According to r²SCAN, IrO6Sr2Ta [I4/m, No. 87] has a volume of 12.6 Å³/atom.